Calculated properties

| Formula | Symmetry | Case | Theory | Remark | Result |
|---|---|---|---|---|---|
| one Al adatom on unsupported puckered single-layer SnSe | - | - | r2SCAN+rVV10 + SOC | one charge is never the lowest in HSE06 (negative U); such values missed their lab check | transition level above valence band (+1/0) 1.01 eV; transition level below conduction band (+1/0) 0.29 eV; transition level relative to the vacuum level (+1/0) -3.63 eV; transition level above valence band (0/-1) 1.14 eV; transition level below conduction band (0/-1) 0.16 eV; transition level relative to the vacuum level (0/-1) -3.51 eV |
| InAl7N8 | Cm | substitutional Ce impurity at the Al site, chemically ordered alloy, 2a site, 4 N neighbors, mean bond length 1.91 Å | r2SCAN with HSE06 band edges | less sure for a partly filled d or f shell; the host's gap may be too narrow; not checked against measurements | transition level above valence band (+1/0) 2.60 eV; transition level below conduction band (+1/0) 1.93 eV |
| OH2 on Se's site in free-standing monolayer 2H-WSe2 | - | - | r2SCAN+rVV10 + SOC | such values missed their lab check | transition level above valence band (+2/+1) -0.22 eV; transition level below conduction band (+2/+1) 1.63 eV; transition level relative to the vacuum level (+2/+1) -5.31 eV |
| C-type Y2O3 | - | substitutional Bi impurity at the Y site, Y site, CN = 6 (O), d_avg = 2.28 Å, M = 1 μB (q = -3), 0 μB (q = -4) | r²SCAN | one charge is never the lowest (negative U); it has rearranged away from the named sites; the same atoms are lower as another defect; this method missed its lab check | transition level above valence band (-3/-4) 4.45 eV; transition level below conduction band (-3/-4) 0.22 eV |
| alpha-Al2O3 | R-3c | substitutional Cu impurity at the Al site, N↑ − N↓ equivalent to 1 μB at q = +1 and 2 μB at q = 0 | DD-r2SCAN | - | transition level above valence band (+1/0) 1.06 eV; transition level below conduction band (+1/0) 9.09 eV |
| As_Ga in free-standing monolayer GaS | - | - | r2SCAN+rVV10 + SOC | such values missed their lab check | transition level above valence band (+2/+1) -0.07 eV; transition level below conduction band (+2/+1) 2.87 eV; transition level relative to the vacuum level (+2/+1) -6.56 eV; transition level above valence band (+1/0) 0.57 eV; transition level below conduction band (+1/0) 2.23 eV; transition level relative to the vacuum level (+1/0) -5.92 eV |
| zincblende GaAs | - | Mo interstitial, minimum-energy configuration at every charge state | r²SCAN | - | transition level above valence band (+1/0) 0.62 eV; pressure coefficient of the transition level's height above the valence band (+1/0) -14 meV/GPa; pressure coefficient of the transition level's depth below the conduction band (+1/0) 125 meV/GPa |
| cristobalite-like GeSe2 | I-42d | interstitial Mn | r2SCAN+rVV10 with HSE06 band edges | a lower state may be missing; less sure for a partly filled d or f shell | transition level above valence band (+2/0) 1.30 eV; transition level below conduction band (+2/0) 1.07 eV; transition level above valence band (0/-2) 1.95 eV; transition level below conduction band (0/-2) 0.43 eV |
| substitutional N on the S site in freestanding 1T-SnS2 monolayer | - | - | dielectric-dependent range-separated hybrid r2SCAN | such values missed their lab check | transition level above valence band (+2/0) 0.75 eV; transition level below conduction band (+2/0) 2.83 eV; transition level relative to the vacuum level (+2/0) -7.27 eV |
| 4H-SiC | - | pair made of a substitutional Ga impurity at the Si site and a vacancy on the Si sublattice, both defect sites at hexagonal (h) Si positions, net magnetization 2 μB in charge state -1 and 3 μB in charge state -2 | r²SCAN | the same atoms are lower as another defect; the spin is unsure; may be a broken-symmetry spin state; the pair isn't bound at some charges; this method missed its lab check | transition level above valence band (-1/-2) 1.36 eV; transition level below conduction band (-1/-2) 1.25 eV |
| zircon-type ZrSiO4 | - | substitutional Na impurity at the Si site | r2SCAN with HSE06 band edges + a polaron self-interaction correction | an unsure finite-size correction; the host's gap may be too narrow; the carriers probably lie mostly on the host's atoms | transition level above valence band (-2/-3) 2.70 eV; transition level below conduction band (-2/-3) 3.75 eV |
| GaAl3P4 | P-43m | substitutional Li impurity at the Al site, ordered alloy | r2SCAN with HSE06 band edges + a polaron self-interaction correction | may be too deep | transition level above valence band (-1/-2) 0.95 eV; transition level below conduction band (-1/-2) 1.35 eV |
| zircon-type HfSiO4 | - | substitutional Pb impurity at the Si site | HSE06 | spin-orbit coupling matters here, and is left out; the host's gap may be too narrow | transition level above valence band (0/-2) 4.38 eV; transition level below conduction band (0/-2) 2.86 eV |
| ferroelectric LiTaO3 | - | substitutional Re impurity at the Ta site | DD-RSH-CAM | spin-orbit coupling matters here, and is left out; less sure for a partly filled d or f shell | transition level above valence band (+2/+1) 3.33 eV; transition level below conduction band (+2/+1) 3.21 eV |
| Ir interstitial in a-Zr2Al2O7 | - | mean of per-cell minimum-energy sites | HSE06 on r2SCAN geometries | not checked against measurements; a learned potential made the glass | transition level above valence band (+3/+1) 2.27 eV; transition level above valence band (+1/-1) 3.75 eV |
| MgAl2O4 spinel | Fd-3m | Nb on Mg's site | G0W0 from r2SCAN + r2SCAN relaxation energies | less sure for a partly filled d or f shell; an unsure finite-size correction; the host's gap may be too narrow; not converged with the cell's size; not checked against measurements | transition level above valence band (+3/+2) 3.68 eV |
| orthorhombic Sb2Se3 | Pnma | substitutional As impurity at the Se site, 4c Wyckoff site, 5 Sb neighbors, mean distance 3.00 Å | HSE06 | an unsure finite-size correction; not checked against measurements | transition level above valence band (+5/-1) 0.47 eV; transition level below conduction band (+5/-1) 0.98 eV |
| zinc-blende AlAs | F-43m | interstitial P | r2SCAN with HSE06 band edges | a lower state may be missing; the guest may have taken a host atom's site; a charge may not be stable; an unsure finite-size correction; may be too deep | transition level above valence band (+3/+1) 0.12 eV; transition level below conduction band (+3/+1) 1.97 eV |
| ScAl7N8 | Cm | substitutional Ir impurity at the Al site, chemically ordered alloy, 2a site, 4 N neighbors, mean bond length 1.91 Å | DD-RSH-CAM | spin-orbit coupling matters here, and is left out; less sure for a partly filled d or f shell; a charge may not be stable; the carriers may be the host's own | transition level above valence band (+3/+2) 0.12 eV; transition level below conduction band (+3/+2) 5.88 eV |
| rhombohedral YOF | R-3m | substitutional C impurity at the Y site | DD-RSH-CAM | an unsure finite-size correction; the carriers may be the host's own; a charge may not be stable; the host's gap may be too wide; this method missed its lab check | transition level above valence band (-4/-5) 7.61 eV; transition level below conduction band (-4/-5) 0.92 eV |
| o-HfO2 | Pca21 | pair made of a substitutional Sr impurity at the Hf site and a vacancy on the O sublattice, minimum-energy configuration at every charge state | r²SCAN | not checked against measurements | transition level above valence band (-1/-2) 4.14 eV; pressure coefficient of the transition level's height above the valence band (-1/-2) 10 meV/GPa; pressure coefficient of the transition level's depth below the conduction band (-1/-2) 1 meV/GPa |
| YAl3N4 | Cm | substitutional Sr impurity at the Al site, chemically ordered alloy, 2a site, 4 N neighbors, mean bond length 1.96 Å | r2SCAN with HSE06 band edges + a polaron self-interaction correction | a lower state may be missing; may be too deep; the host's gap may be too narrow; this method missed its lab check | transition level above valence band (0/-1) 0.67 eV; transition level below conduction band (0/-1) 3.04 eV |
| Ag interstitial in hydrogenated amorphous silicon nitride (a-SiN:H, 20 at.% H) | - | mean of per-cell minimum-energy sites | DD-PBE0 on r2SCAN geometries | not checked against measurements; the glass is a bond-switching model; the guest binds to a flaw of the glass in some cells | transition level above valence band (+1/-1) 3.51 eV |
| Si2ON2 | Cmc21 | B on O's site | DD-RSH-CAM | the host's gap may be too wide | transition level above valence band (-2/-3) 7.25 eV; transition level below conduction band (-2/-3) 0.88 eV |
| Ga3AlP4 | P-43m | Fe on Al's site, an ordered alloy | r2SCAN with HSE06 band edges | less sure for a partly filled d or f shell; this method missed its lab check | transition level above valence band (0/-1) 1.08 eV; transition level below conduction band (0/-1) 1.21 eV |
| MgZn7Se8 | F-43m | I on Se's site, an ordered alloy, on the 16e site with 4 Zn neighbours at a mean 2.47 Å | DD-RSH-CAM + a hydrogenic model with r2SCAN's band mass | this method missed its lab check | transition level above valence band (+1/0) 3.18 eV; transition level below conduction band (+1/0) 0.02 eV |
| MgZnO2 | Pmc21 | substitutional N impurity at the O site, ordered alloy, lattice site 2a, coordination shell Mg ×2, Zn ×2 at avg. 1.98 Å | DD-RSH-CAM | a charge may not be stable; the host's gap may be too wide; this method missed its lab check | transition level above valence band (+4/+3) 1.12 eV; transition level below conduction band (+4/+3) 4.61 eV |
| substrate-free 1L-MoSi2N4 with one adsorbed Au atom | - | - | dielectric-dependent range-separated hybrid r2SCAN | such values missed their lab check | transition level above valence band (+1/0) 0.32 eV; transition level below conduction band (+1/0) 2.53 eV; transition level relative to the vacuum level (+1/0) -5.71 eV; transition level above valence band (0/-1) 1.61 eV; transition level below conduction band (0/-1) 1.24 eV; transition level relative to the vacuum level (0/-1) -4.42 eV |
| cubic SrTiO3 | Pm-3m | substitutional Zn impurity at the Ti site | HSE06 | the host's gap is unsure | transition level above valence band (0/-2) 0.72 eV; transition level below conduction band (0/-2) 2.61 eV |
| Ge4Se3S | P-1 | substitutional Ir impurity at the Ge site, ordered alloy, Wyckoff position 2i with 1 S and 2 Se neighbors at an average distance of 2.53 Å | DD-RSH-CAM | spin-orbit coupling matters here, and is left out; less sure for a partly filled d or f shell; a charge may not be stable | transition level above valence band (-2/-3) 1.20 eV; transition level below conduction band (-2/-3) 0.21 eV |
| stibnite Sb2S3 | Pnma | F on S's site, on the 4c site with 3 Sb neighbours at a mean 2.75 Å | HSE06 | this method missed its lab check | transition level above valence band (+1/-1) 1.45 eV; transition level below conduction band (+1/-1) 0.39 eV |
| single Nb atom adsorbed on a suspended 2H-MoS2 monolayer | - | - | rev-vdW-DF2 | the same atoms are lower as another defect; such values missed their lab check | transition level above valence band (+1/0) 0.72 eV; transition level below conduction band (+1/0) 1.01 eV; transition level relative to the vacuum level (+1/0) -5.44 eV; transition level above valence band (0/-1) 1.93 eV; transition level below conduction band (0/-1) -0.20 eV; transition level relative to the vacuum level (0/-1) -4.23 eV |